Simulation summary

| Crystal | Space group | Case | Theory | Remark | Result |
|---|---|---|---|---|---|
| MFM capacitor of tetragonal (P4mm) PbZr0.5Ti0.5O3 (001) with its TiC(001) top and bottom electrodes shorted | - | 17 cation planes thick, ending in (Zr,Ti)O2, ordered alloy, rock-salt TiC strained to fit the film, abrupt single-domain model | r2SCAN+rVV10 | not checked against measurements | bulk ⟨Δz⟩ (mean out-of-plane polar cation–anion offset) 0.42 Å |
| a-In-Ga-O (cation ratio In:Ga = 2:1) | - | O atom (bonded to 2 In and 1 Ga; 3.02 Å from the defect) at an O vacancy (charge 0; the missing O was bonded to 2 In and 1 Ga; nearest metals In at 1.7 Å, Ga at 1.9 Å, In at 2.4 Å, In at 3.4 Å and In at 3.4 Å) | r²SCAN | not checked against measurements; a learned potential made the glass; it may ionize in a larger cell; with the core hole its sign may differ | initial-state O 1s core-level binding energy shift relative to the O average in the defect-free film -0.50 eV; initial-state O 1s core-level binding energy shift relative to the same atom in the defect-free structure 0.19 eV |
| purple gold | #225 | Ga replacing Au | r²SCAN | not checked against measurements | Ga impurity formation energy, referenced to bulk Ga and bulk Au 1.30 eV |
| acetic acid adsorbed on clean Ru(10-10) | - | intact molecule, surface coverage 1.09 nm^-2 | r2SCAN+rVV10 | - | energy cost of deforming the surface to its adsorbed geometry 0.12 eV; deformation energy of the adsorbate 1.24 eV; interaction energy between the distorted adsorbate and distorted surface -2.70 eV; nonlocal dispersion component of E_ads -0.41 eV |
| a-In-Zn-O (cation ratio In:Zn = 1:5) | - | Zn atom (bonded to 3 O; to 4 O without the defect; 2.25 Å from the defect) at an O vacancy (charge +2; the missing O was bonded to 4 Zn; nearest metals Zn at 2.0 Å, Zn at 2.1 Å, Zn at 2.3 Å, Zn at 2.5 Å and Zn at 3.3 Å) | r²SCAN | not checked against measurements; a learned potential made the glass; includes a lasting rearrangement of the glass; without the cell's charged background, about 0.2 eV higher per unit of positive charge; with the core hole its sign may differ | initial-state Zn 1s core-level binding energy shift relative to the Zn average in the defect-free film 1.07 eV; initial-state Zn 1s core-level binding energy shift relative to the same atom in the defect-free structure 0.98 eV |
| cobalt | #194 | [1-100] shear on (0001) at fixed hydrostatic p = 8 GPa, other σij relaxed, σ and ε taken with respect to the unsheared state at p | PBEsol | - | volumetric strain at a shear strain of 1.4% 0.0 %; volumetric strain at a shear strain of 3.5% 0.0 %; volumetric strain at a shear strain of 7% 0.2 %; volumetric strain at a shear strain of 8.8% 0.3 %; volumetric strain at a shear strain of 9.6% 0.4 %; volumetric strain at a shear strain of 10.5% 0.5 % |
| Mo(211) surface carrying 6.2 adsorbed nitrogen atoms per nm², with no termination before adsorption | - | surface area of 0.97 nm² per cell | RPBE//r2SCAN+rVV10 | r2SCAN+rVV10 missed its lab check on level shifts; r2SCAN+rVV10's magnetism here may be an artefact | Φ 4.34 eV; work function change relative to the unmodified surface 0.40 eV |
| antipolar o-ZrO2 (Pbca) with 9.38% of cation sites occupied by La and 9.38% by V | - | cell and ions relaxed to zero stress, single Zr26La3V3O64 SQS cell | r2SCAN+rVV10 | - | Bader charge of La (average) 2.15 e; Bader charge of Zr (average) 2.68 e; Bader charge of V (average) 2.33 e; Bader charge of O (average) -1.30 e |